First-principles data

gas-phase protolysis TaH3Cp2 + CH3CH2OH → TaH3(CH3CH2O)Cp + CpH | PW6B95-D3(BJ)//ωB97X-D3(BJ) (remark: the same calculation in ωB97M-V missed its lab check on transition metals' reaction enthalpies) | H(products) − H(reactants) at 298 K 83.4 kJ/mol
the gas-phase protolysis Al(OH)2F + H2O → Al(OH)3 + HF | ωB97M-V//ωB97X-D3(BJ) | H(products) − H(reactants) at 298 K 44.6 kJ/mol | reaction free energy ΔG at 100 °C and 1 bar 51.0 kJ/mol | reaction free energy ΔG at 200 °C and 1 bar 52.5 kJ/mol | reaction free energy ΔG at 300 °C and 1 bar 53.9 kJ/mol | reaction free energy ΔG at 400 °C and 1 bar 55.1 kJ/mol
gas-phase protolysis Ti(NH2)CpCl2 + NH3 → Ti(NH2)2CpCl + HCl | PW6B95-D3(BJ)//ωB97X-D3(BJ) (remark: the same calculation in ωB97M-V missed its lab check on transition metals' reaction enthalpies) | H(products) − H(reactants) at 298 K 95.8 kJ/mol
gas-phase abstraction from RhF₆ by SiCl₃ to form RhF₅ and SiCl₃F | r²SCAN-D4//ωB97X-D3(BJ) (remark: the same calculation in ωB97M-V missed its lab check on transition metals' reaction enthalpies) | H(products) − H(reactants) at 298 K -361.5 kJ/mol
the gas-phase oxidative addition PtCl2(CO) + SiHCl3 → PtH(SiCl3)Cl2(CO) | ωB97M-V//ωB97X-D3(BJ) (remark: this method missed its lab check on transition metals' reaction enthalpies; a species has a lower, rearranged form) | H(products) − H(reactants) at 298 K -113.5 kJ/mol | reaction free energy ΔG at 100 °C and 1 bar -48.3 kJ/mol | reaction free energy ΔG at 200 °C and 1 bar -30.0 kJ/mol | reaction free energy ΔG at 300 °C and 1 bar -12.0 kJ/mol | reaction free energy ΔG at 400 °C and 1 bar 6.1 kJ/mol
the gas-phase ligand exchange CoCl2 + Si2H6 → CoHCl + SiH3SiH2Cl | PBE0-D3(BJ)//ωB97X-D3(BJ) (remark: not checked against measurements) | H(products) − H(reactants) at 298 K 68.2 kJ/mol
protolytic elimination of CH₃OH from Ta(CH₃O)₄(OH) + H₂O to form Ta(CH₃O)₃(OH)₂ in the gas phase | ωB97M-V//ωB97X-D3(BJ) (remark: this method missed its lab check on transition metals' reaction enthalpies) | H(products) − H(reactants) at 298 K 9.9 kJ/mol | reaction free energy ΔG at 100 °C and 1 bar 1.5 kJ/mol | reaction free energy ΔG at 200 °C and 1 bar -1.2 kJ/mol | reaction free energy ΔG at 300 °C and 1 bar -4.0 kJ/mol | reaction free energy ΔG at 400 °C and 1 bar -6.9 kJ/mol
the gas-phase protolysis HfI4 + HBr → HfBrI3 + HI | PW6B95-D3(BJ)//ωB97X-D3(BJ) (remark: the same calculation in ωB97M-V missed its lab check on transition metals' reaction enthalpies) | H(products) − H(reactants) at 298 K -12.3 kJ/mol